Simulation summary

At the transition-state theory on RPBE level, the Ti monomer at an A step (square microfacet) on Ni(111) (remark: the same calculation in r2SCAN+rVV10 missed its lab check on barriers; the prefactor is assumed, and may be tenfold off; only a scale, as the barrier is under 3 kT) shows a rate per path of descending the step by exchange (400 °C) of 2.3e+11 s⁻¹.
According to transition-state theory on PBEsol with r2SCAN+rVV10's prefactor, a single Ir adatom at an A step (with a square microfacet), with Sn in every second site of its edge, of Ir(111) (remark: the same calculation in r2SCAN+rVV10 missed its lab check on barriers; the adatom is metastable, as it's lower once it enters or rearranges the surface; the added element's arrangement is assumed; the prefactor is assumed, and may be tenfold off; only a scale, as the barrier is under 3 kT) has a rate per path of descending the step by exchange (25 °C) of 1.2e+11 s⁻¹, a rate per path of descending the step by exchange (100 °C) of 2.2e+11 s⁻¹, a rate per path of descending the step by exchange (250 °C) of 4.2e+11 s⁻¹ and a rate per path of descending the step by exchange (400 °C) of 6.2e+11 s⁻¹.
At the transition-state theory on r2SCAN+rVV10 with PBEsol's prefactor level, a single W adatom at an A step (with a square microfacet) of Ru(0001) (remark: this method missed its lab check on barriers; the adatom is metastable, as it's lower once it enters or rearranges the surface; the slab's magnetism may be an artefact; the prefactor is assumed, and may be tenfold off) shows a rate per path of descending the step by exchange (25 °C) of 5.8e+06 s⁻¹, a rate per path of descending the step by exchange (100 °C) of 7.8e+07 s⁻¹, a rate per path of descending the step by exchange (250 °C) of 1.5e+09 s⁻¹ and a rate per path of descending the step by exchange (400 °C) of 7.8e+09 s⁻¹.
At the transition-state theory on r2SCAN+rVV10 level, a single Au adatom at an A step (with a square microfacet) of Al(111) (remark: this method missed its lab check on barriers; the prefactor is assumed, and may be tenfold off; only a scale, as the barrier is under 3 kT) shows a rate per path of descending the step by exchange (25 °C) of 8.6e+11 s⁻¹, a rate per path of descending the step by exchange (100 °C) of 9.5e+11 s⁻¹, a rate per path of descending the step by exchange (250 °C) of 1.1e+12 s⁻¹ and a rate per path of descending the step by exchange (400 °C) of 1.1e+12 s⁻¹.
According to transition-state theory on RPBE with PBEsol's prefactor, a single Cu adatom at a B-type step on Cu(111) with Ti in every other edge site (remark: the same calculation in r2SCAN+rVV10 missed its lab check on barriers; the slab's magnetism may be an artefact; the added element's arrangement is assumed; the prefactor is assumed, and may be tenfold off; only a scale, as the barrier is under 3 kT) has a rate per path of descending the step by exchange (25 °C) of 1.9e+12 s⁻¹, a rate per path of descending the step by exchange (100 °C) of 2e+12 s⁻¹, a rate per path of descending the step by exchange (250 °C) of 2e+12 s⁻¹ and a rate per path of descending the step by exchange (400 °C) of 2e+12 s⁻¹.
At the transition-state theory on RPBE with r2SCAN+rVV10's prefactor level, an Mo adatom at a close-packed step on Mo(110) with Sb at alternate step-edge sites (remark: the same calculation in r2SCAN+rVV10 missed its lab check on barriers; the adatom is metastable, as it's lower once it enters or rearranges the surface; the added element's arrangement is assumed; the prefactor is assumed, and may be tenfold off) shows a rate per path of descending the step by exchange (25 °C) of 7e-10 s⁻¹, a rate per path of descending the step by exchange (100 °C) of 1.4e-05 s⁻¹, a rate per path of descending the step by exchange (250 °C) of 1.2 s⁻¹ and a rate per path of descending the step by exchange (400 °C) of 630 s⁻¹.
According to transition-state theory on r2SCAN+rVV10 with RPBE's prefactor, the Mo monomer at an A step (square microfacet) on Co(0001) (remark: this method missed its lab check on barriers; functionals disagree on its spin; the prefactor is assumed, and may be tenfold off; only a scale, as the barrier is under 3 kT) has a rate per path of descending the step by exchange (250 °C) of 1.8e+11 s⁻¹ and a rate per path of descending the step by exchange (400 °C) of 3.4e+11 s⁻¹.
At the transition-state theory on r2SCAN+rVV10 with PBEsol's prefactor level, a single Rh adatom at a B-type step on Rh(111) with Ti in every other edge site (remark: this method missed its lab check on barriers; the adatom is metastable, as it's lower once it enters or rearranges the surface; the slab's magnetism may be an artefact; the added element's arrangement is assumed; the prefactor is assumed, and may be tenfold off; only a scale, as the barrier is under 3 kT) shows a rate per path of descending the step by exchange (25 °C) of 1.1e+12 s⁻¹, a rate per path of descending the step by exchange (100 °C) of 1.2e+12 s⁻¹, a rate per path of descending the step by exchange (250 °C) of 1.5e+12 s⁻¹ and a rate per path of descending the step by exchange (400 °C) of 1.6e+12 s⁻¹.
At the transition-state theory on PBEsol with r2SCAN+rVV10's prefactor level, Mo adatom at a close-packed W(110) step (remark: the same calculation in r2SCAN+rVV10 missed its lab check on barriers; the prefactor is assumed, and may be tenfold off) shows a rate per path of descending the step by exchange (25 °C) of 1.2e-09 s⁻¹, a rate per path of descending the step by exchange (100 °C) of 2.2e-05 s⁻¹, a rate per path of descending the step by exchange (250 °C) of 1.6 s⁻¹ and a rate per path of descending the step by exchange (400 °C) of 780 s⁻¹.
At the transition-state theory on r2SCAN+rVV10 level, a single W adatom at a close-packed step of Ag(100) (remark: this method missed its lab check on barriers; the adatom is metastable, as it's lower once it enters or rearranges the surface; the prefactor is assumed, and may be tenfold off) shows a rate per path of descending the step by exchange (25 °C) of 4.1e+06 s⁻¹, a rate per path of descending the step by exchange (100 °C) of 5.8e+07 s⁻¹, a rate per path of descending the step by exchange (250 °C) of 1.2e+09 s⁻¹ and a rate per path of descending the step by exchange (400 °C) of 6.3e+09 s⁻¹.
According to transition-state theory on RPBE with PBEsol's prefactor, a single Pd adatom at an A step (with a square microfacet) of Pd(111) (remark: the same calculation in r2SCAN+rVV10 missed its lab check on barriers; the slab's magnetism may be an artefact; the prefactor is assumed, and may be tenfold off) has a rate per path of descending the step by exchange (25 °C) of 150000 s⁻¹, a rate per path of descending the step by exchange (100 °C) of 4e+06 s⁻¹, a rate per path of descending the step by exchange (250 °C) of 1.7e+08 s⁻¹ and a rate per path of descending the step by exchange (400 °C) of 1.4e+09 s⁻¹.
According to transition-state theory on PBEsol, a single Al adatom at an A step (with a square microfacet) of Pt(111) (remark: the same calculation in r2SCAN+rVV10 missed its lab check on barriers; the prefactor is assumed, and may be tenfold off) has a rate per path of descending the step by exchange (25 °C) of 4.9e+07 s⁻¹, a rate per path of descending the step by exchange (100 °C) of 4.9e+08 s⁻¹, a rate per path of descending the step by exchange (250 °C) of 6.7e+09 s⁻¹ and a rate per path of descending the step by exchange (400 °C) of 2.9e+10 s⁻¹.
According to transition-state theory on r2SCAN+rVV10, a lone Au adatom at an A-type step edge on the Au(111) surface (remark: this method missed its lab check on barriers; the prefactor is assumed, and may be tenfold off) has a rate per path of descending the step by exchange (25 °C) of 3.8e+08 s⁻¹, a rate per path of descending the step by exchange (100 °C) of 1.9e+09 s⁻¹, a rate per path of descending the step by exchange (250 °C) of 1.2e+10 s⁻¹ and a rate per path of descending the step by exchange (400 °C) of 3.5e+10 s⁻¹.